At the r2SCAN level, V_O with 2 added F near the m-HfO2(001)/a-SiO2 interface (6.2 angstroms inside the SiO2 (amorphous) from interface 1) (remark: one site in one model; includes a wider rearrangement of the stack; not checked against measurements) shows a binding energy (positive if bound) relative to 2 separate atoms of interstitial F 4.7 Å into the amorphous SiO2 (Fermi level at the VBM of monoclinic HfO2) of 7.03 eV.